Calculated properties

DFT (r2SCAN) predicts that Bi substituting for Sc (14-fold site) in Sc3GeN (Cmcm) (1 in 18) has a lattice constant a of 3.335 Å, a lattice constant b of 11.56 Å, a unit-cell edge length c of 8.806 Å, a ⟨d⟩ from the doped site to its 2 NNs of 2.439 Å and a relative variation of the volume per atom of 1.469 %.
DFT (r2SCAN) predicts that Pb substituting for Sc (site 2 of 2) in Sc2InAlN4 (P4mm) (1 in 8) (remark: doubtful: the moment doesn't fit the electron count, so bands are partly filled on this k-mesh) has a net spin magnetisation per cell of 0.750 Bohr magnetons and a maximum site-projected spin moment of 0.147 Bohr magnetons.
SevenNet-0 (machine-learned potential) gives orthorhombic BaCa2Zn11 (Immm) a mean atomic volume of 19.9 Å³ per atom.
DFT (r2SCAN) gives substitutional ruthenium on the tantalum site (site 2 of 2) in 4Hb-tantalum diselenide (P63/mmc) (substituted fraction x = 1/12) an electronic DOS in a window of about ±0.4 eV centered on the Fermi energy of 0.382 states/eV per atom.
r2SCAN+D3(BJ) gives a LiTiSi2O6 pyroxene(001) slab (9.9 Å thick film) an electron affinity (EA) of 4.83 eV.
r2SCAN+D3(BJ)-ATM predicts that an atomically thin sheet of monoclinic NbWSnS6 (Cm) (layer count 1) has an electronic DOS in a window of about ±0.2 eV centered on the Fermi energy of 0.359 states/eV per atom.
DFT (PBEsol) predicts that cubic ordered MgSe0.75S0.25 (Pm-3m) has a calculated density of 3.895 g cm⁻³, an average nearest-neighbour interatomic distance of 2.692 Å, a lattice constant a of 5.384 Å, an average bond length from Se to its 6 closest atoms of 2.692 Å and an average bond length from S to its 6 closest atoms of 2.692 Å.
r2SCAN+rVV10 predicts that a rhombohedral Ni3Sn2(10-11) slab (R-3m) (17.6 Å thick film) (remark: doubtful: it includes the strain energy of another functional's geometry) has a specific surface energy of 1.47 J/m^2.
SevenNet-l3i5 (machine-learned potential) gives a neutral Mn vacancy in MnFePt2Ni4 (Pmm2) (32-atom cell, from the pure elements) a formation enthalpy of 1.55 eV.
DFT-LDA predicts that the (100) surface of HfNiGe2 (Pmn21) (7.8 Å film) has an electronic DOS in a window of about ±0.2 eV centered on the Fermi energy of 0.580 states/eV per atom.
vdW-DF3-opt2 gives tetragonal V4WIr5 (P4/mmm) an electronic DOS in a window of about ±0.2 eV centered on the Fermi energy of 0.975 states/eV per atom.
DFT (PBEsol) predicts that substitutional silicon on the gallium site (next to 1 N) in trigonal Ga3N2P (P3m1) (substituted fraction x = 1/12) has an electronic DOS in a window of about ±0.4 eV centered on the Fermi energy of 0.121 states/eV per atom.
vdW-DF3-opt2 predicts that a tetragonal cadmium oxide(100) slab (I4/m) (9.0 Å thick film) (remark: doubtful: the gap is so narrow that the bands may be crossed or inverted) has a calculated VBM–CBM gap of 0.13 eV. Measurements on bulk CdO (Fm-3m) find an optical gap of 2.5 eV (direct).
hybrid DFT (HSE06) predicts that LiMgFeO3 (C2) has a calculated width of the largest electronic gap close to EF of 3.516 eV, a calculated gap between the highest occupied and lowest unoccupied levels of 3.516 eV and a maximum site-projected spin moment of 4.142 Bohr magnetons.
GAM predicts that triclinic Mg2Cd3Hg3Se2Te6 (P1) (remark: doubtful: it includes the strain energy of another functional's geometry) has an alloy formation enthalpy from the Cm parent compounds MgCd3SeTe3 and MgHg3SeTe3 of 1.397 meV/atom.
hybrid DFT (HSE06) gives KNdS2 (R-3m) a maximum site-projected spin moment of 2.977 Bohr magnetons.